## O vacancy defect near the interface of an amorphous SiO2 film with a β-Ga2O3(010) substrate, site with 3 Ga nearest neighbours, 0.9 Å into β-Ga2O3 from interface 1
HSE results
remark: one site in one model; a metastable level; this method missed its lab check; includes rebonding
vertical level above valence band of β-Ga2O3 (charge +1 to 0): 4.46 eV
structural relaxation energy after vertical charging, q = +1 to q = 0: 1.86 eV
vertical level above valence band of β-Ga2O3 (charge 0 to +1): 0.82 eV
structural relaxation energy after vertical charging, q = 0 to q = +1: 1.78 eV
mass-weighted structural difference between the equilibrium geometries in charge states +1 and 0: 13.0 amu^½ Å

## ZnTe (space group F-43m) doped with I to 1.1×10²¹ cm⁻³ (6.25% substitution of Te), neutral dopant repeated periodically, cell clamped at the dopant-free r2SCAN+rVV10 lattice, SO coupling ignored
r²SCAN results
remark: the same calculation in HSE06 missed its lab check
calculated band-gap change ΔEg for jellium electron doping of the pure host to the same carrier concentration: -0.015 eV

## Si2N2O (space group Cmc21), Cu on Si's site, net spin 2 μB at charge -1 and 1 μB at charge -2
r²SCAN results
remark: this method missed its lab check
(-2/-1) charge transition level above the VBM: 2.41 eV
(-2/-1) charge transition level below the CBM: 3.21 eV

## MgF2(110), reaction Mg* + F* + Htfac(g) → Mg(tfac)* + HF(g) (tfac = trifluoroacetylacetonate) at a top Mg atom (originally bonded to 5 F), 1.58 nm² cell
rev-vdW-DF2//r²SCAN+rVV10 results
remark: not checked against measurements
ligand uptake energy (negative = exothermic): -0.34 eV

## dimerized Si0.5Ge0.5(100)-(2×1) with all dimer atoms singly capped by hydrogen, etch step (*Si)Si(OH)3 + H2O(g) → *SiH + Si(OH)4(g) (H2O breaking the last Si-Si back bond; once the site has reacted with 2 H2O), starting coordination of the Si site: 3 O at 1.63, 1.64, 1.64 Å + 1 Si at 2.35 Å, scissile bond 2.35 Å, A_cell = 1.22 nm²
HSE06-D3(BJ)//r²SCAN+rVV10 with a ωB97M-V cluster correction results
remark: r2SCAN+rVV10 missed its lab check on barriers; may include the relief of strain in an etched pit; one random arrangement of the alloy
backward activation energy Ea,b (adsorbed products as reference): 2.44 eV

## GaP (gallium(III) phosphide) (space group F-43m), Zn substituting for Ga at the P core of a 30° Shockley partial, Burgers vector 1/6⟨112⟩, line along ⟨110⟩, glide plane (111), core structure: glide set, with its core atoms paired along the line, one defect per 15.4 Å of line
r²SCAN results
nearest-neighbor distance of Zn at the dislocation core, charge state -1: 2.36 Å
Löwdin atomic charge of Zn at the dislocation core (defect charge state -1): 1.27 e
separation between the most favourable binding site and the centre of the dislocation core in charge state -1: 1.8 Å
excess Voronoi volume of its most stable site in the clean dislocation core, for charge state -1: 9.5 %

## amorphous In-Ga oxide (In:Ga = 1:2), Ga atom (with a share of the trapped electrons; neighbours O at 1.85, 1.96 and 1.98 Å; nearest metal In at 2.73 Å; 2.54 Å from the defect) at interstitial H (charge -1; as a hydroxyl; nearest metals Ga at 2.4 Å, Ga at 2.5 Å, Ga at 2.5 Å, In at 2.9 Å and Ga at 3.2 Å)
HSE06 on r²SCAN geometries results
remark: such values missed their lab check; a learned potential made the glass; metals trap two of the electrons, and in HSE06 such forms are almost never as stable as charge +1
nuclear quadrupole coupling constant C_Q of ⁷¹Ga: 24.6 MHz
electric-field-gradient (EFG) asymmetry η: 0.52

## amorphous In-Ga oxide (In:Ga = 1:5), In atom (with a share of the trapped electrons; neighbours O at 2.11, 2.15, 2.17 and 2.32 Å; nearest metal Ga at 2.62 Å; 2.23 Å from the defect) at an O vacancy (charge 0; the missing O was bonded to 2 In and 2 Ga; nearest metals Ga at 1.0 Å, Ga at 2.2 Å, In at 2.2 Å, In at 2.8 Å and Ga at 3.2 Å)
r²SCAN results
remark: a learned potential made the glass
additional s electron count in the atom's sphere compared with its defect-free value: 0.12

## HfS2 (hafnium disulphide) (space group P-3m1), 1T phase, slip plane (0001), shear direction [2-1-10], remaining stresses relaxed to zero
r²SCAN+rVV10 results
remark: the indices depend on the axes' setting, which may be turned 180° about c from the usual one
interatomic distance of the most elongated Hf-S neighbor pair at 8.4% applied shear strain: 2.541 Å
interatomic distance of the most elongated Hf-S neighbor pair at 9.5% applied shear strain: 2.541 Å
interatomic distance of the most elongated Hf-S neighbor pair at 10.5% applied shear strain: 2.541 Å
interatomic distance of the most elongated Hf-S neighbor pair at 14% applied shear strain: 2.540 Å

## reaction Mo(CH2CHCH2)Cp(CO)2* → Mo(CH2CHCH2)Cp(CO)* + CO* on Mo(321) precovered with 10.8 O per nm², 1.67 nm² surface supercell
r²SCAN+rVV10//rev-vdW-DF2 results
remark: the same calculation in rev-vdW-DF2 missed its lab check on clean surfaces' barriers; an adsorbed state may be short-lived; it may split as it lands; the barrier may be far too high, as the path may not begin at the reactant's lowest pose; the saddle has no imaginary mode on a rigid slab
activation energy (Ea) relative to the adsorbed reactant state: 1.14 eV

## VAl3 (vanadium trialuminide) (space group I4/mmm), D0₂₂, shear (001)/[110], all other stress components relaxed
r²SCAN results
remark: this method missed its lab check; run without spin, though a magnetic state lies lower at the highest stress; in r2SCAN an instability sets in before the peak
theoretical strength in shear τth (first local maximum of the Cauchy stress): 18.5 GPa
theoretical shear strength normalised by the shear modulus: 0.159

## rock-salt MgO with 2 Nb and 6 Li on Mg sites in a 16-formula-unit supercell, lowest arrangement found, stress-free, space group Fmmm, pseudocubic axes a ≤ b ≤ c, single domain at 0 K and fixed strain
GGA-PBEsol results
remark: not checked against measurements; r2SCAN+rVV10 misses the rise in permittivity seen in real (Be,Mg)O films
ΔD/(ε0 ΔE) along c between E = ±1 MV/cm: 16.3
polarization change ΔP along c under an applied field of 1 MV/cm: 1.36 μC/cm2
stored energy density at 1 MV/cm along the c axis: 0.68 J/cm³